First-principles data

Crystal & Space group & Case & Functional & Remark & Surface energy per unit area [J/m2] \\
\hline
LaZrSb & P4/nmm & (001) surface & DFT-r2SCAN & - & 0.67 \\
(210)-oriented filled β-Mn-type Mo$_3$Pt$_2$N surface & - & - & DFT-r2SCAN & - & 2.64 \\
(20-23)-oriented Ti$_4$SiN$_2$ surface & P6$_3$/mmc & - & DFT-r2SCAN & - & 1.95 \\
(133)-oriented VW$_4$Mo$_4$ surface & Fmmm & - & DFT-r2SCAN & - & 3.29 \\
(001)-oriented Ba$_8$Bi$_4$O$_{17}$ surface & Cm & - & r²SCAN+rVV10 & - & 0.80 \\
(10-10)-oriented CaCoOTe surface & P6$_3$mc & - & r²SCAN+U & - & 0.36 \\
(103)-oriented LiCa$_2$FeN$_2$ surface & P4$_2$/mnm & - & DFT-r2SCAN & perhaps lowered by a distortion & 1.18 \\
(111)-oriented Li$_2$Sn$_2$Se$_3$ surface & C2/m & - & r²SCAN+rVV10 & perhaps lowered by a distortion & 0.29 \\